formula	system	theory	remark	result
α-cristobalite SiO₂(101) slab with single (Q3) silanols at a coverage of 4.9 nm⁻²	Mo atom (in C6H16MoN3; bonded to 3 N, and to O of the surface) of the adsorbed product of the step O-Mo(NtBu)2(NMe2)* → O-Mo(NtBu)(NMe2)(NH)* + Me2C=CH2 (earlier: Mo(NtBu)2(NMe2)2 binds at O-H and loses NMe2 as HNMe2), surface coverage 0.61 nm⁻²	PBEsol ΔSCF on r2SCAN+rVV10 geometries	not checked against measurements; the product may have lower forms; less sure for a transition metal in a compound	core-level Mo 3d5/2 binding-energy shift (relative to Mo bonded to 4 N in gaseous Mo(NtBu)2(NMe2)2) 1.32 eV
Mo(110)-(2×1) with 0.5 ML of O in threefold hollow sites	Mo atom (in C6H6Mo; bonded to 6 C, and to O and 3 Mo of the surface) of reacted Mo(C6H6)2 (split into C6H6Mo (on Mo and O) and C6H6 (with no bond to the surface)), surface coverage 0.89 nm⁻²	r2SCAN ΔSCF on r2SCAN+rVV10 geometries	not checked against measurements; other products may be lower; less sure for a transition metal in a compound	core-level Mo 3d5/2 binding-energy shift (relative to Mo bonded to 12 C in gaseous Mo(C6H6)2, after adding the adsorbate-free surface's work function) 0.21 eV; initial-state part of the Mo 3d5/2 shift (relative to Mo bonded to 12 C in gaseous Mo(C6H6)2, after adding the adsorbate-free surface's work function) 2.98 eV; final-state (screening) part of the Mo 3d5/2 shift (relative to Mo bonded to 12 C in gaseous Mo(C6H6)2, after adding the adsorbate-free surface's work function) -2.77 eV